Computed values

compound & symmetry & theory & cell parameter a [Å] & unit cell dimension b [Å] & c-axis length [Å] \\
\hline
In3Al3N4As2 & Cm & r2SCAN & 13.32 & 3.588 & 8.612 \\